First-principles data

Crystal, Symmetry, Case, Functional, Remark, Result
Nb2WAu2, I4/mmm, -, PBEsol, -, bulk resistivity at room temperature 33.2 uOhm cm
In2Te5(I), -, -, PET-OMat-S+D3(BJ) (machine-learned potential), -, bulk modulus B 20 GPa
ordered InTa0.5Nb0.5O4, "P2, monoclinic", -, LDA, -, V/N 11.8 Å³/atom
CdMoF6, "R-3, rhombohedral", -, SevenNet-0 (machine-learned potential), -, V/N 16.8 Å³/atom
W3Ta, "Ama2, orthorhombic", -, optB88-vdW, doubtful: it includes the strain energy of another functional's geometry, enthalpy of formation 0.05 eV per atom
VGeAs, "I4mm, tetragonal", -, RPA@r2SCAN, -, enthalpy of formation -0.19 eV per atom
InB3Sb2As2, "Amm2, orthorhombic", -3% biaxial strain parallel to (001), MACE-MPA-0 (machine-learned potential), without LO-TO splitting, highest Γ-point phonon frequency 476 cm⁻¹
CaYB4, P6/mmm, on the lattice of CaScB4, PBEsol, -, bulk resistivity at room temperature 23.8 uOhm cm